DFT results

Formula, Theory, Remark, Reaction threshold energy from thermochemistry at 0 K [eV]
gas-phase dissociative ionization e⁻ + Ti(iPr)Cl3 → Ti(iPr)Cl2⁺ + Cl + 2 e⁻, r2SCAN-D4//ωB97X-D3(BJ), not checked against measurements, 11.72
the gas-phase dissociative electron attachment e⁻ + MoCp2H → MoCp2⁻ + H, ωB97M-V//ωB97X-D3(BJ), not checked against measurements, 2.16
gas-phase dissociative electron attachment e⁻ + Se(OH)(OMe) → Se(OMe) + OH⁻, PBE0-D3(BJ)//ωB97X-D3(BJ), not checked against measurements, 1.21
the gas-phase dissociative electron attachment e⁻ + GeMe3(NEtMe) → GeMe3 + NEtMe⁻, r2SCAN-D4//ωB97X-D3(BJ), not checked against measurements, 2.39
gas-phase DEA pathway of InH(OH) with InH⁻ as the ionic fragment and OH as the neutral fragment, B2GP-PLYP-D3(BJ)//ωB97X-D3(BJ), not checked against measurements, 2.16
gas-phase ion-pair dissociation e⁻ + Zr(SiH₃)Cl₃ → Zr(SiH₃)Cl₂⁺ (rearranged) + Cl⁻ + e⁻, PBE0-D3(BJ)//ωB97X-D3(BJ), not checked against measurements, 8.61
gas-phase dissociative electron attachment e⁻ + HfCl4(NMe3) → HfCl3(NMe3)⁻ + Cl, PBE0-D3(BJ)//ωB97X-D3(BJ), not checked against measurements, 4.59
gas-phase dissociative electron attachment e⁻ + SbCl2(OMe) → SbCl(OMe) + Cl⁻, B2GP-PLYP-D3(BJ)//ωB97X-D3(BJ), not checked against measurements, 0.02
electron-impact fragmentation of PtCl₂(CO) gas into the cation PtCl(CO)⁺ and the atomic anion Cl⁻, r2SCAN-D4//ωB97X-D3(BJ), not checked against measurements, 9.04
In(NH₂)₂⁻ + H dissociation channel of electron attachment to an isolated InH(NH₂)₂ molecule, ωB97M-V//ωB97X-D3(BJ), not checked against measurements, 1.27
the gas-phase dissociative ionization e⁻ + Si(NMe2)3(OMe) → Si(NMe2)2(OMe)⁺ + NMe2 + 2 e⁻, ωB97M-V//ωB97X-D3(BJ), not checked against measurements, 9.55
the gas-phase dissociative electron attachment e⁻ + SnH(NH2)3 → SnH(NH2)2⁻ + NH2, B2GP-PLYP-D3(BJ)//ωB97X-D3(BJ), not checked against measurements, 1.27
the gas-phase ion-pair formation e⁻ + AlMe2(GeH3) → AlMe2⁺ + GeH3⁻ + e⁻, B2GP-PLYP-D3(BJ)//ωB97X-D3(BJ), not checked against measurements, 7.57
the gas-phase ion-pair formation e⁻ + GaF2 → GaF⁺ + F⁻ + e⁻, CCSD(T)//ωB97X-D3(BJ), not checked against measurements, 10.17
"e + ScI → Sc+ + I- + e (ion-pair production, gas phase)", CCSD(T)//ωB97X-D3(BJ), not checked against measurements; a ground state's spin is unsure, 6.47
gas-phase dissociative ionization e⁻ + InCl(NMe2) → In(NMe2) + Cl⁺ + 2 e⁻, r2SCAN-D4//ωB97X-D3(BJ), not checked against measurements, 15.67